DFT results

When C1 Sn9 (I-4) is calculated with SevenNet-l3i5 (machine-learned potential), the C44 is 10.93 GPa, the VRH Poisson's ratio is 0.402, the longitudinal acoustic velocity (polycrystalline average) is 3.146 km/s, the shear sound speed (polycrystalline) is 1.273 km/s and the Debye characteristic temperature from elastic data is 136.4 K. We ran PBE on Al1 As3 In2 (I-4m2) and found that its computed smallest direct gap is 0.368 eV. We ran PBE on Co1 Ir1 Si4 (P4/mmm) and found that its average volume per atom is 14 Å³ per atom. We ran SevenNet-0 (machine-learned potential) on Mg1 O2 Zn1 (P3m1) and found that its average volume per atom is 12 Å³ per atom. We ran PW91 on a two-dimensional structure of Mo2 S3 Se1 (biaxial strain ε∥ = +1.6%) and found that its harmonic mean of the directional hole effective masses is 0.406 m_0. When Y3AlO6 (R-3) is calculated with r2SCAN, the crystallographic density Dx is 4.986 g cm⁻³, the average nearest-neighbor distance ⟨dNN⟩ is 2.087 angstrom, the a-axis length is 5.505 angstrom, the unit-cell parameter c is 29.67 angstrom and the Y-site bond length averaged over the 6 nearest neighbours is 2.272 angstrom. We ran r2SCAN on Cr1 Li2 Ni1 O4 (Imma) and found that its largest atomic spin magnetic moment is 2.570 μB. When In6 Te7 (P2_1/m) is calculated with PBEsol, the d_avg (Te site to first-shell neighbours) is 2.991 angstrom.